Relaxed structures from a DFT study of these cases:
- an O vacancy with added H near the interface of SiO2 on Si(001) (model 3)
- an O vacancy near the interface of SiO2 on Si(001) (model 3)

They can include metastable forms and reference structures, such as a clean host or a free molecule. Learned potentials proposed many of the starting structures, and made any amorphous part.

A periodic cell (H7O68Si133, net moment 1 μB), relaxed in HSE06:
208
Lattice="10.8886 0 0 0 10.8886 0 0.5359 0.1607 30.0152" pbc="T T T"
O 2.815 8.192 0.179
O 8.312 2.713 0.274
Si 4.404 4.117 0.641
Si 1.663 7.098 0.627
Si 1.289 1.285 0.73
Si 3.931 9.316 0.651
Si 7.245 1.567 0.791
Si 7.458 7.386 0.8
Si 9.149 9.109 0.766
Si 9.428 3.779 0.854
Si 2.829 5.418 1.868
Si 2.821 0.03 1.991
Si 8.322 5.523 1.993
Si 0.093 8.207 1.986
Si 5.578 8.216 1.965
Si 5.668 2.774 2.068
Si 8.298 10.851 2.114
Si 0.043 2.618 2.187
Si 4.22 1.39 3.342
Si 1.488 4.091 3.331
Si 4.222 6.771 3.282
Si 6.975 4.169 3.413
Si 9.712 6.795 3.393
Si 1.451 9.568 3.366
Si 6.839 9.574 3.425
Si 9.627 1.274 3.534
Si 2.851 2.745 4.703
Si 0.162 5.438 4.745
Si 5.555 5.476 4.736
Si 2.849 8.159 4.651
Si 8.276 8.173 4.7
Si 5.527 0.051 4.776
Si 8.286 2.745 4.769
Si 0.141 10.853 4.828
Si 1.498 1.384 6.1
Si 6.909 1.403 6.12
Si 4.202 4.104 6.085
Si 9.675 4.085 6.105
Si 1.512 6.823 6.074
Si 6.925 6.832 6.091
Si 4.169 9.528 6.072
Si 9.625 9.502 6.118
Si 2.853 5.468 7.449
Si 8.292 5.451 7.433
Si 5.554 8.196 7.441
Si 11.012 8.154 7.442
Si 2.834 10.895 7.448
Si 11.02 2.725 7.468
Si 5.554 2.76 7.461
Si 8.281 10.906 7.453
Si 4.192 1.385 8.79
Si 9.642 1.369 8.829
Si 1.497 4.093 8.804
Si 6.934 4.107 8.815
Si 4.204 6.835 8.819
Si 9.657 6.796 8.796
Si 1.462 9.538 8.803
Si 6.905 9.561 8.809
Si 11.016 5.435 10.15
Si 8.275 8.163 10.119
Si 5.545 0.057 10.154
Si 2.859 2.741 10.166
Si 8.274 2.734 10.187
Si 5.573 5.469 10.165
Si 2.833 8.204 10.173
Si 11.007 10.89 10.179
Si 1.507 1.371 11.516
Si 4.234 4.096 11.533
Si 9.662 4.091 11.524
Si 1.49 6.787 11.504
Si 6.929 6.832 11.518
Si 9.61 9.51 11.488
Si 4.186 9.611 11.518
Si 6.866 1.408 11.557
Si 10.951 8.105 12.812
Si 5.565 8.249 12.819
Si 8.205 10.851 12.82
Si 2.866 0.074 12.942
Si 11.039 2.722 12.853
Si 8.275 5.439 12.869
Si 2.899 5.47 12.873
Si 5.544 2.784 12.993
Si 9.586 1.329 14.077
Si 1.447 9.462 14.085
Si 1.539 4.09 14.2
Si 9.595 6.793 14.244
Si 4.262 6.906 14.193
Si 6.947 4.169 14.34
Si 6.862 9.552 14.278
Si 4.183 1.454 14.424
Si 10.903 10.754 15.347
Si 8.334 2.667 15.545
Si 11.012 5.404 15.491
Si 2.808 8.194 15.498
Si 5.739 5.784 15.634
Si 8.234 8.155 15.604
Si 5.575 10.94 15.733
Si 2.991 3.054 15.774
O 1.05 0.863 16.134
Si 10.087 3.661 16.727
Si 1.666 6.586 16.741
Si 9.463 9.664 16.818
Si 4.394 4.489 16.91
Si 4.006 9.612 16.902
Si 7.345 1.089 17.009
Si 0.78 2.023 17.228
O 2.278 2.653 17.247
Si 6.93 7.089 17.256
O 8.416 10.798 17.358
O 5.507 3.521 17.634
H 3.096 10.511 17.663
H 3.638 5.185 17.987
H 9.733 4.089 18.089
O 10.08 8.918 18.138
O 1.112 7.104 18.192
Si 5.398 8.502 18.374
O 7.129 1.801 18.473
O 11.14 1.283 18.562
Si 6.518 3.252 18.843
Si 10.665 7.631 18.928
O 7.656 4.404 18.98
O 9.584 6.42 18.976
Si 8.017 5.987 19.145
O 6.019 9.779 19.224
O 4.771 7.495 19.521
Si 10.883 1.248 20.149
O 5.707 3.207 20.223
O 11.096 8.125 20.403
O 9.306 1.165 20.537
O 4.702 0.803 20.656
O 0.616 2.605 20.728
O 7.712 6.336 20.715
Si 5.656 10.392 20.684
O 0.686 10.778 20.715
O 3.206 2.915 20.998
Si 4.696 2.349 21.137
Si 4.556 7.673 21.123
Si 10.942 9.426 21.349
O 1.588 4.952 21.424
O 7.028 10.846 21.382
O 3.04 7.243 21.469
O 4.872 9.222 21.495
Si 8.589 0.194 21.626
Si 1.758 3.332 21.591
O 9.353 9.659 21.576
O 5.531 6.729 21.989
Si 7.015 6.127 22.165
Si 2.33 6.071 22.324
O 6.964 4.564 22.604
O 5.245 2.515 22.65
O 0.777 9.168 22.759
O 8.765 0.847 23.083
O 1.528 2.821 23.099
O 3.473 5.253 23.121
O 1.347 6.711 23.424
O 7.737 6.946 23.362
Si 6.2 3.475 23.537
H 1.967 3.247 23.84
Si 0.667 8.079 23.942
O 10.028 7.756 24.266
O 7.215 2.533 24.36
Si 8.089 1.181 24.499
O 5.313 4.278 24.628
Si 3.926 5.091 24.651
Si 8.593 7.22 24.706
O 7.164 10.809 24.963
O 2.734 4.213 25.322
O 4.098 6.534 25.337
O 1.368 8.651 25.259
O 9.304 1.454 25.526
O 8.742 5.826 25.531
O 7.95 8.368 25.661
O 5.435 8.814 25.752
Si 6.875 9.549 25.945
H 2.856 10.591 25.899
O 0.758 2.685 26.177
Si 4.544 7.635 26.436
Si 2.147 9.428 26.44
Si 10.152 2.234 26.649
Si 2.035 3.564 26.627
O 9.362 3.613 26.994
Si 8.981 5.193 27.002
O 3.229 8.358 27.043
O 3.132 2.622 27.338
O 5.318 4.139 27.429
O 6.919 10.165 27.45
O 1.628 4.767 27.613
O 5.391 6.819 27.559
O 1.091 9.943 27.557
O 10.194 6.025 27.71
O 5.374 1.438 27.766
O 7.612 5.373 27.833
O 10.346 1.172 27.865
Si 4.579 2.818 28.024
Si 6.031 5.436 28.114
Si 6.15 0.222 28.517
Si 0.581 5.519 28.58
Si 11.027 10.763 28.575
O 9.929 9.745 29.207
O 1.385 6.708 29.318
O 5.097 10.191 29.332
H 7.708 7.302 29.384
O 7.209 0.921 29.508
O 4.41 3.127 29.605
O 10.899 4.451 29.638
O 5.779 5.346 29.718
H 2.38 2.394 29.78
O 0.97 0.357 29.868

A periodic cell (H7O68Si133, net moment 1 μB), relaxed in HSE06:
208
Lattice="10.8886 0 0 0 10.8886 0 0.5359 0.1607 30.0152" pbc="T T T"
O 2.824 8.185 0.174
O 8.321 2.707 0.272
Si 4.409 4.116 0.639
Si 1.67 7.094 0.623
Si 3.941 9.308 0.645
Si 1.294 1.277 0.726
Si 7.252 1.562 0.787
Si 7.466 7.378 0.796
Si 9.154 9.102 0.762
Si 9.436 3.772 0.854
Si 2.834 5.414 1.866
Si 2.83 0.022 1.983
Si 8.331 5.516 1.99
Si 0.1 8.202 1.98
Si 5.587 8.207 1.96
Si 5.676 2.769 2.062
Si 8.305 10.844 2.108
Si 0.054 2.613 2.184
Si 4.23 1.381 3.333
Si 1.5 4.083 3.328
Si 4.232 6.761 3.277
Si 6.986 4.159 3.406
Si 9.724 6.787 3.387
Si 1.462 9.56 3.359
Si 6.849 9.564 3.419
Si 9.639 1.263 3.527
Si 2.86 8.149 4.643
Si 2.864 2.734 4.696
Si 0.173 5.429 4.74
Si 5.567 5.465 4.73
Si 8.287 8.164 4.694
Si 5.537 0.04 4.768
Si 8.298 2.735 4.761
Si 0.152 10.842 4.821
Si 1.511 1.372 6.092
Si 6.921 1.39 6.11
Si 4.219 4.088 6.076
Si 9.688 4.073 6.097
Si 1.527 6.811 6.067
Si 6.938 6.82 6.084
Si 4.181 9.516 6.063
Si 9.637 9.49 6.111
Si 8.306 5.438 7.425
Si 2.871 5.452 7.435
Si 0.137 8.141 7.434
Si 5.566 8.183 7.431
Si 2.845 10.881 7.439
Si 8.291 10.894 7.444
Si 0.144 2.712 7.459
Si 5.57 2.743 7.455
Si 4.207 1.365 8.781
Si 9.655 1.356 8.818
Si 1.519 4.077 8.789
Si 6.951 4.09 8.806
Si 4.221 6.815 8.806
Si 9.673 6.78 8.787
Si 1.476 9.524 8.794
Si 6.917 9.548 8.798
Si 11.043 5.419 10.133
Si 8.289 8.15 10.104
Si 5.555 10.923 10.149
Si 2.875 2.722 10.154
Si 8.294 2.722 10.181
Si 5.592 5.451 10.153
Si 2.845 8.179 10.156
Si 11.017 10.877 10.167
Si 1.52 1.353 11.504
Si 6.877 1.395 11.542
Si 4.249 4.08 11.518
Si 9.7 4.078 11.51
Si 1.503 6.773 11.499
Si 6.952 6.814 11.503
Si 9.621 9.494 11.475
Si 4.194 9.573 11.505
Si 8.327 5.442 12.843
Si 10.958 8.09 12.807
Si 5.575 8.21 12.811
Si 8.214 10.834 12.8
Si 11.067 2.708 12.856
Si 2.914 5.449 12.863
Si 2.856 10.916 12.915
Si 5.556 2.771 12.978
Si 9.606 1.301 14.056
Si 1.442 9.436 14.099
Si 1.57 4.08 14.211
Si 4.278 6.863 14.198
Si 6.876 9.523 14.249
Si 7 4.164 14.283
Si 9.622 6.788 14.264
Si 4.18 1.403 14.365
Si 10.892 10.734 15.373
Si 8.37 2.675 15.493
Si 11.049 5.407 15.519
Si 2.809 8.159 15.491
Si 5.825 5.756 15.601
Si 8.244 8.165 15.619
Si 3.035 2.976 15.737
Si 5.563 10.905 15.665
O 1.049 0.862 16.118
Si 10.101 3.655 16.73
Si 4.394 4.496 16.777
Si 1.646 6.632 16.837
Si 7.269 1.148 16.898
Si 3.999 9.606 16.872
Si 9.391 9.729 16.867
Si 0.807 2.019 17.221
O 2.319 2.622 17.22
H 2.752 5.656 17.282
Si 6.918 7.102 17.26
O 8.344 10.892 17.35
H 3.088 10.523 17.609
O 5.13 3.879 18.09
H 9.705 4.065 18.088
O 1.003 7.313 18.171
O 6.869 1.939 18.267
O 9.899 9.014 18.251
Si 5.372 8.515 18.372
O 11.175 1.269 18.555
Si 6.399 3.34 18.91
O 7.609 4.423 18.951
O 9.55 6.448 18.981
Si 10.563 7.72 18.967
Si 7.988 6 19.151
O 5.97 9.802 19.223
O 4.756 7.502 19.521
Si 10.912 1.257 20.142
O 5.87 3.09 20.397
O 9.328 1.197 20.519
O 11.016 8.155 20.454
O 0.675 2.608 20.701
O 7.704 6.306 20.734
Si 5.65 10.39 20.704
O 0.694 10.789 20.736
O 4.664 0.777 20.754
O 3.272 2.961 21.009
Si 4.561 7.662 21.129
Si 4.726 2.323 21.233
O 7.04 10.877 21.338
O 1.603 4.958 21.416
Si 10.931 9.462 21.399
O 3.038 7.257 21.477
O 4.92 9.194 21.525
Si 8.586 0.265 21.628
Si 1.803 3.341 21.58
O 9.357 9.736 21.667
O 5.516 6.687 21.981
Si 7.004 6.103 22.185
Si 2.328 6.08 22.326
O 6.957 4.549 22.654
O 5.209 2.5 22.769
O 0.793 9.186 22.792
O 8.705 0.978 23.061
O 1.563 2.813 23.082
O 3.466 5.266 23.134
O 1.334 6.712 23.42
O 7.718 6.945 23.369
Si 6.183 3.486 23.611
H 1.989 3.242 23.828
Si 0.662 8.077 23.955
O 10.016 7.761 24.251
Si 8.074 1.212 24.518
O 7.187 2.562 24.469
O 5.306 4.332 24.673
Si 3.906 5.119 24.668
Si 8.588 7.22 24.705
O 7.179 10.805 24.944
O 2.72 4.222 25.324
O 4.055 6.566 25.348
O 1.355 8.618 25.29
O 9.313 1.445 25.528
O 8.748 5.827 25.529
O 7.95 8.367 25.664
O 5.438 8.822 25.749
Si 6.881 9.553 25.937
H 2.828 10.593 25.862
O 0.758 2.681 26.179
Si 4.54 7.654 26.443
Si 2.14 9.434 26.441
Si 2.032 3.563 26.628
Si 10.152 2.233 26.652
O 9.361 3.613 26.991
Si 8.981 5.193 27
O 3.24 8.394 27.062
O 3.134 2.623 27.333
O 5.317 4.14 27.433
O 6.925 10.177 27.438
O 1.628 4.765 27.615
O 5.39 6.822 27.552
O 1.091 9.96 27.557
O 10.194 6.022 27.712
O 5.372 1.438 27.769
O 7.61 5.376 27.828
O 10.341 1.178 27.874
Si 4.578 2.818 28.025
Si 6.03 5.44 28.111
Si 6.155 0.223 28.512
Si 0.581 5.519 28.58
Si 11.022 10.766 28.579
O 9.926 9.739 29.201
O 1.388 6.708 29.315
O 5.109 10.182 29.327
H 7.719 7.293 29.38
O 7.216 0.921 29.502
O 4.407 3.127 29.606
O 10.905 4.449 29.638
O 5.78 5.349 29.715
H 2.381 2.376 29.764
O 0.959 0.35 29.879

A periodic cell (H7O68Si133, charge -1), relaxed in HSE06:
208
Lattice="10.8886 0 0 0 10.8886 0 0.5359 0.1607 30.0152" pbc="T T T"
O 2.805 8.192 0.178
O 8.303 2.712 0.271
Si 4.389 4.119 0.644
Si 1.657 7.096 0.633
Si 1.278 1.288 0.73
Si 3.916 9.319 0.658
Si 7.231 1.574 0.799
Si 7.45 7.39 0.794
Si 9.143 9.115 0.754
Si 9.421 3.777 0.853
Si 2.818 5.416 1.875
Si 2.801 0.026 1.998
Si 8.31 5.523 1.99
Si 0.079 8.205 1.984
Si 5.568 8.214 1.964
Si 5.65 2.774 2.072
Si 8.286 10.848 2.11
Si 10.917 2.612 2.19
Si 4.203 1.387 3.347
Si 1.474 4.085 3.335
Si 4.211 6.769 3.287
Si 6.96 4.168 3.414
Si 9.698 6.793 3.394
Si 1.433 9.562 3.372
Si 6.828 9.571 3.426
Si 9.612 1.267 3.536
Si 2.834 2.74 4.712
Si 0.146 5.433 4.748
Si 5.538 5.47 4.744
Si 2.834 8.152 4.655
Si 8.26 8.167 4.706
Si 5.513 0.043 4.779
Si 8.268 2.738 4.769
Si 0.121 10.845 4.834
Si 1.481 1.374 6.107
Si 6.893 1.395 6.124
Si 4.181 4.099 6.096
Si 9.658 4.075 6.105
Si 1.498 6.814 6.08
Si 6.909 6.824 6.098
Si 4.154 9.519 6.076
Si 9.607 9.494 6.127
Si 8.274 5.436 7.437
Si 10.994 8.14 7.449
Si 5.533 8.184 7.448
Si 5.534 2.748 7.465
Si 11.001 2.716 7.473
Si 2.831 5.463 7.468
Si 2.816 10.881 7.453
Si 8.259 10.897 7.464
Si 4.178 1.367 8.794
Si 9.626 1.36 8.836
Si 1.469 4.082 8.818
Si 6.91 4.095 8.819
Si 4.189 6.828 8.84
Si 9.64 6.776 8.8
Si 1.448 9.519 8.81
Si 6.884 9.546 8.817
Si 8.254 8.137 10.119
Si 2.85 2.732 10.163
Si 8.244 2.718 10.192
Si 10.983 5.418 10.174
Si 5.562 5.457 10.181
Si 2.81 8.193 10.201
Si 5.517 10.918 10.167
Si 10.992 10.875 10.179
Si 1.497 1.362 11.506
Si 4.21 4.089 11.541
Si 9.598 4.087 11.547
Si 1.479 6.752 11.524
Si 6.907 6.83 11.542
Si 9.592 9.486 11.475
Si 6.843 1.381 11.559
Si 4.168 9.594 11.558
Si 11.008 2.704 12.818
Si 10.936 8.09 12.805
Si 8.176 10.804 12.808
Si 8.217 5.434 12.93
Si 2.92 5.479 12.909
Si 5.502 8.181 12.864
Si 2.85 0.092 12.966
Si 5.536 2.775 12.986
Si 9.6 1.263 14.026
Si 1.462 9.427 14.072
Si 1.512 4.052 14.157
Si 4.408 6.723 14.313
Si 9.593 6.786 14.262
Si 6.828 9.513 14.274
Si 6.892 4.124 14.402
Si 4.192 1.488 14.452
Si 10.877 10.68 15.316
Si 2.866 8.136 15.4
Si 8.363 2.608 15.47
Si 11.053 5.412 15.477
Si 8.177 8.097 15.619
Si 5.581 10.937 15.737
Si 2.962 3.101 15.79
O 0.99 0.78 16.149
Si 5.769 5.275 16.218
Si 10.093 3.644 16.657
Si 1.804 6.536 16.718
Si 9.426 9.62 16.798
Si 4.031 9.541 16.854
Si 7.379 1.093 16.983
Si 3.601 5.027 16.955
Si 0.759 1.984 17.195
O 2.28 2.542 17.222
O 6.174 3.977 17.292
Si 6.976 6.997 17.328
O 8.425 10.784 17.381
H 3.12 10.404 17.66
H 9.663 4.052 18.005
O 10.133 8.887 18.084
O 1.213 7.088 18.159
Si 5.441 8.46 18.345
O 7.136 1.884 18.407
H 3.618 4.567 18.369
O 11.107 1.304 18.559
Si 6.682 3.421 18.695
Si 10.782 7.642 18.89
O 9.72 6.427 19.055
Si 8.148 6.034 19.237
O 6.05 9.77 19.168
O 7.843 4.425 19.256
O 4.778 7.512 19.528
O 5.547 3.353 19.848
Si 10.87 1.31 20.141
O 11.236 8.206 20.341
O 4.763 0.891 20.474
O 9.297 1.215 20.546
Si 5.665 10.449 20.586
O 0.589 2.683 20.701
O 0.696 10.865 20.744
O 7.803 6.508 20.774
Si 4.714 2.456 20.89
O 3.19 2.947 20.9
Si 4.569 7.754 21.113
Si 10.97 9.472 21.297
O 7.026 10.869 21.336
O 1.61 5.009 21.399
O 4.836 9.326 21.428
Si 1.77 3.383 21.531
O 3.064 7.31 21.489
O 9.363 9.653 21.451
Si 8.591 0.18 21.577
O 5.569 6.861 22.014
Si 7.056 6.26 22.182
Si 2.347 6.122 22.306
O 5.353 2.64 22.372
O 7.008 4.689 22.595
O 0.736 9.207 22.743
O 1.572 2.857 23.043
O 8.789 0.735 23.077
O 3.485 5.292 23.099
Si 6.23 3.517 23.399
O 1.357 6.753 23.41
O 7.754 7.051 23.414
H 2.004 3.292 23.78
Si 0.685 8.125 23.928
O 7.224 2.525 24.197
O 10.072 7.785 24.344
Si 8.081 1.179 24.443
O 5.298 4.203 24.54
Si 3.951 5.079 24.615
Si 8.619 7.277 24.753
O 7.137 10.846 24.974
O 1.438 8.726 25.206
O 2.742 4.231 25.3
O 4.171 6.502 25.33
O 9.278 1.5 25.483
O 8.733 5.865 25.556
O 7.988 8.428 25.712
O 5.455 8.812 25.747
Si 6.877 9.58 25.956
H 2.921 10.62 25.973
O 0.756 2.695 26.135
Si 4.572 7.624 26.424
Si 2.184 9.442 26.44
Si 10.149 2.243 26.609
Si 2.027 3.579 26.594
O 9.375 3.627 26.982
Si 8.98 5.203 27.011
O 3.242 8.333 27.02
O 3.118 2.639 27.319
O 5.306 4.154 27.415
O 1.099 9.926 27.546
O 6.897 10.188 27.462
O 1.606 4.773 27.585
O 5.414 6.83 27.566
O 10.184 6.035 27.731
O 10.347 1.159 27.806
O 5.352 1.452 27.765
O 7.611 5.352 27.848
Si 4.561 2.835 28.013
Si 6.031 5.437 28.119
Si 6.125 0.24 28.526
Si 11.029 10.764 28.548
Si 0.578 5.514 28.581
O 9.93 9.756 29.194
O 1.392 6.696 29.317
O 5.071 10.207 29.338
H 7.697 7.306 29.379
O 7.186 0.94 29.511
O 4.391 3.145 29.591
O 10.901 4.439 29.635
O 5.77 5.345 29.719
O 0.97 0.382 29.831
H 2.386 2.409 29.802

A periodic cell (H7O68Si133, net moment 1 μB), relaxed in HSE06:
208
Lattice="10.8886 0 0 0 10.8886 0 0.5359 0.1607 30.0152" pbc="T T T"
O 2.8 8.195 0.177
O 8.299 2.717 0.269
Si 4.385 4.119 0.638
Si 1.652 7.099 0.625
Si 1.271 1.289 0.725
Si 9.135 9.113 0.746
Si 3.912 9.322 0.65
Si 7.228 1.576 0.792
Si 9.42 3.779 0.849
Si 7.442 7.39 0.786
Si 2.811 5.418 1.866
Si 2.797 0.03 1.991
Si 8.304 5.525 1.981
Si 0.072 8.207 1.975
Si 5.562 8.215 1.956
Si 5.646 2.775 2.066
Si 8.281 10.849 2.101
Si 10.913 2.614 2.187
Si 4.199 1.389 3.339
Si 1.469 4.089 3.327
Si 4.203 6.77 3.275
Si 6.954 4.171 3.405
Si 9.692 6.796 3.385
Si 1.427 9.565 3.36
Si 6.822 9.572 3.416
Si 9.605 1.268 3.527
Si 2.826 8.154 4.642
Si 2.828 2.742 4.701
Si 0.139 5.434 4.737
Si 5.528 5.472 4.731
Si 8.253 8.169 4.695
Si 5.506 0.045 4.769
Si 8.261 2.74 4.758
Si 0.115 10.846 4.823
Si 1.473 1.377 6.093
Si 6.886 1.397 6.112
Si 4.175 4.1 6.084
Si 9.65 4.077 6.093
Si 1.49 6.818 6.066
Si 6.897 6.827 6.082
Si 4.146 9.52 6.061
Si 9.6 9.497 6.115
Si 8.257 5.436 7.417
Si 10.986 8.143 7.434
Si 5.526 8.189 7.434
Si 2.806 10.882 7.436
Si 5.526 2.747 7.453
Si 10.991 2.716 7.458
Si 2.824 5.466 7.451
Si 8.254 10.899 7.451
Si 4.166 1.366 8.778
Si 9.618 1.363 8.825
Si 1.459 4.087 8.797
Si 6.901 4.094 8.805
Si 4.181 6.831 8.821
Si 9.617 6.783 8.773
Si 1.438 9.524 8.795
Si 6.874 9.554 8.804
Si 2.834 2.73 10.141
Si 10.952 5.418 10.134
Si 8.245 8.148 10.104
Si 8.233 2.718 10.18
Si 5.551 5.46 10.162
Si 2.804 8.196 10.18
Si 5.51 10.927 10.157
Si 10.983 10.877 10.168
Si 1.49 1.363 11.492
Si 4.207 4.077 11.511
Si 9.594 4.085 11.527
Si 1.43 6.771 11.469
Si 6.911 6.82 11.52
Si 9.579 9.494 11.468
Si 4.158 9.597 11.542
Si 6.835 1.387 11.558
Si 10.984 2.692 12.805
Si 2.814 5.417 12.816
Si 10.924 8.102 12.797
Si 5.54 8.203 12.839
Si 8.163 10.805 12.812
Si 8.235 5.447 12.912
Si 2.854 0.105 12.952
Si 5.526 2.787 12.986
Si 9.565 1.286 14.035
Si 1.424 9.481 14.044
Si 4.131 6.865 14.104
Si 1.472 4.033 14.157
Si 9.593 6.797 14.26
Si 6.829 9.518 14.3
Si 4.192 1.49 14.449
Si 6.898 4.157 14.378
Si 10.865 10.725 15.328
Si 2.784 8.218 15.438
Si 8.346 2.632 15.498
Si 11.039 5.414 15.477
Si 8.189 8.1 15.632
Si 5.582 10.952 15.75
Si 2.964 3.108 15.764
O 1.005 0.819 16.136
Si 5.903 5.208 16.339
Si 10.09 3.656 16.676
Si 1.787 6.553 16.707
Si 3.636 5.081 16.828
Si 9.445 9.623 16.814
Si 4.05 9.552 16.871
Si 7.384 1.089 17.013
Si 0.772 2.007 17.205
O 2.283 2.604 17.213
O 6.175 3.905 17.344
Si 7.037 7.005 17.39
O 8.431 10.778 17.39
H 3.137 10.397 17.692
H 9.67 4.076 18.022
O 10.155 8.866 18.079
O 1.233 7.067 18.169
H 3.723 4.674 18.259
Si 5.448 8.449 18.365
O 7.163 1.859 18.452
O 11.134 1.304 18.559
Si 6.708 3.386 18.767
Si 10.811 7.637 18.913
O 9.757 6.416 19.092
O 6.043 9.771 19.165
O 7.862 4.419 19.272
Si 8.19 6.025 19.292
O 4.77 7.503 19.528
O 5.566 3.338 19.897
Si 10.89 1.312 20.148
O 0.381 8.222 20.345
O 4.771 0.88 20.494
O 9.315 1.209 20.539
Si 5.677 10.44 20.6
O 0.6 2.695 20.689
O 0.724 10.873 20.75
O 7.832 6.493 20.814
Si 4.713 2.439 20.933
O 3.195 2.942 20.91
Si 4.569 7.74 21.122
Si 11.001 9.482 21.315
O 7.049 10.855 21.322
O 1.618 5.012 21.396
O 4.857 9.308 21.434
Si 1.773 3.388 21.539
O 3.063 7.309 21.497
O 9.392 9.658 21.461
Si 8.61 0.182 21.582
O 5.569 6.828 21.996
Si 7.053 6.239 22.212
Si 2.348 6.12 22.318
O 5.346 2.62 22.411
O 7.009 4.665 22.602
O 0.767 9.21 22.756
O 1.563 2.858 23.044
O 8.79 0.754 23.073
O 3.486 5.288 23.106
Si 6.229 3.506 23.43
O 1.351 6.748 23.414
O 7.717 7.043 23.445
H 1.99 3.287 23.789
Si 0.679 8.119 23.936
O 7.223 2.518 24.227
O 10.05 7.79 24.3
Si 8.087 1.172 24.454
O 5.3 4.212 24.556
Si 3.946 5.079 24.627
Si 8.616 7.274 24.764
O 7.149 10.829 24.966
O 1.406 8.696 25.236
O 2.738 4.223 25.3
O 4.158 6.506 25.336
O 9.285 1.487 25.49
O 8.75 5.86 25.557
O 7.999 8.421 25.733
O 5.462 8.805 25.742
H 2.897 10.613 25.938
Si 6.882 9.573 25.96
O 0.752 2.694 26.136
Si 4.57 7.628 26.427
Si 2.175 9.44 26.441
Si 10.148 2.241 26.617
Si 2.023 3.576 26.596
O 9.37 3.622 26.986
Si 8.978 5.198 27.015
O 3.246 8.346 27.022
O 3.112 2.636 27.323
O 5.296 4.156 27.417
O 6.896 10.191 27.461
O 1.604 4.775 27.582
O 5.409 6.832 27.569
O 1.106 9.935 27.557
O 10.177 6.033 27.741
O 10.348 1.163 27.819
O 5.35 1.454 27.761
O 7.605 5.352 27.843
Si 4.555 2.835 28.012
Si 6.026 5.438 28.117
Si 6.122 0.244 28.521
Si 0.577 5.515 28.58
Si 11.025 10.764 28.553
O 9.923 9.751 29.188
O 1.389 6.7 29.313
O 5.068 10.211 29.335
H 7.688 7.304 29.372
O 7.181 0.942 29.509
O 4.385 3.141 29.593
O 10.909 4.44 29.64
O 5.769 5.345 29.72
H 2.372 2.404 29.787
O 0.953 0.373 29.851
